LiAgLu$_{2}$Te$_{4}$ (P2/m)
functional: DFT-PBEsol
mixing energy relative to LiLuTe$_{2}$ and AgLuTe$_{2}$ in the P-3m1 structure: 2.616 meV atom⁻¹